DFT results

Co1 Pt8 Rh2 (C2/m, no. 12); r²SCAN; magnetization: 0.46 T; Fermi-level spin polarization: -2 %
Au1 Ga12 Y3 (P4/mmm, no. 123); r²SCAN; perceptual lightness L*: 88; a* value: -2; colour coordinate b*: 0.00; C* value in CIELAB color space: 2
B2 C2 Gd1 (P4/mbm, no. 127); r²SCAN; volume-specific absorption cross-section σ_abs/V of a small sphere in H₂O (400–700 nm): 20 μm²/μm³; volume-specific absorption cross-section σ_abs/V of a small sphere in H₂O (700–1350 nm): 17 μm²/μm³
Mn1 Ru4 Si2 V1 (R-3m, no. 166); r²SCAN; R at λ = 450 nm: 58 %; R at λ = 550 nm: 56 %; R at λ = 633 nm: 55 %; R at λ = 650 nm: 55 %
Li5SbS4Cl2 (Amm2); r²SCAN; a-axis electron effective mass: 0.62 m₀; electron effective mass m_e* along the b direction: 1.9 m₀; electron effective mass along the c axis: 17 m₀
Sr3ScIn12 (P4/mmm); r²SCAN; mean atoms-in-molecules (AIM) charge on Sr: 1.25 e; mean atoms-in-molecules (AIM) charge on Sc: 1.38 e; mean atoms-in-molecules (AIM) charge on In: -0.43 e
C16H16Cl2GaNO3 (P-1, no. 2); r2SCAN+rVV10; magnitude of C_Q(Ga): 58.8 MHz; frequency of the uppermost Ga NQR line: 29.4 MHz
Ac1 Fe1 N3 (C2/m, no. 12); r²SCAN; energy offset ΔE to the next same-spin valence band: 0.01 eV
Cs2 Cu2 Te3 (P-1, no. 2); r2SCAN+rVV10; enthalpy of formation: -0.62 eV/atom
Ge2 Ho1 Rh2 (I4/mmm, no. 139); r²SCAN; Re ε_r at 633 nm wavelength: -0.61; absorptive part ε_2 of the complex permittivity for 633 nm light: 16
Fe1 O11 V3 Zn2 (P-1, no. 2); HSE; computed band gap: 3.48 eV
KBiO3 (Pn-3); r²SCAN; effective mass of electrons: 0.42 m₀
Ga3 La2 Pd4 Sc1 (P-4m2, no. 115); r²SCAN; bulk modulus: 98 GPa
Al1 Ga2 Rh1 Sc3 Sn2 (Amm2, no. 38); r²SCAN; volume-specific absorption cross-section σ_abs/V of a small sphere in H₂O (400–700 nm): 10 μm²/μm³; volume-specific absorption cross-section σ_abs/V of a small sphere in H₂O (700–1350 nm): 3.7 μm²/μm³
C6H8CaO7 (C2/m); HSE; computed minimum direct energy gap: 2.31 eV; computed energy gap including spin-orbit interaction: 2.31 eV
Bi1 Eu3 O16 V4 (C222, no. 21); r²SCAN; m*_DOS (electrons): 14 m₀; conduction band effective density of states N_c at 300 K: 1.3e+21 cm^-3; energy of the next same-spin conduction band above the lowest conduction band: 0.00 eV; spin splitting between the conduction band edges: 2.74 eV; effective hole mass: 4.7 m₀; hole density-of-states effective mass: 4.8 m₀
CoMn3O8 (P63mc); r2SCAN+U; mean atoms-in-molecules (AIM) charge on Co: 1.70 e; mean atoms-in-molecules (AIM) charge on Mn: 2.00 e; mean atoms-in-molecules (AIM) charge on O: -0.96 e
Na8EuSn6 (P21/m); r²SCAN; average Bader volume per Na atom: 12.7 Å³; average Bader volume per Eu atom: 23.6 Å³; average Bader volume per Sn atom: 57.2 Å³
Cs1 F6 Re1 (R-3, no. 148); HSE; computed band gap: 1.99 eV
TaPd5Zn4 (P4/mmm); r²SCAN; minimum palladium–zinc bond distance d_min: 2.64 Å; minimum tantalum–palladium bond distance d_min: 2.82 Å
Cs1 O3 U1 (Pm-3m, no. 221); r2SCAN+U; highest spin moment in any atom-centred sphere: 0.96 Bohr magnetons
Cu2 Ir1 O6 Zn1 (P1, no. 1); r2SCAN+U; 2p-projected electron count per O site in the occupied bands: 5.0; centroid of the occupied O 2p PDOS (E_VBM = 0): -3.65 eV
Ca2NbIr3 (P63/mmc); r²SCAN; magnitude of C_Q(Nb): 113 MHz; frequency of the uppermost Nb NQR line: 18.8 MHz
Cr1 Se3 Th1 (Pnma, no. 62); r²SCAN; principal EFG component V_zz at the Cr site: -2.01 ×10²¹ V/m²; η of the EFG at Cr: 0.49; magnitude of C_Q(Cr): 7.29 MHz; frequency of the uppermost Cr NQR line: 3.79 MHz; principal EFG component V_zz at the Th site: -20.8 ×10²¹ V/m²; η of the EFG at Th: 0.40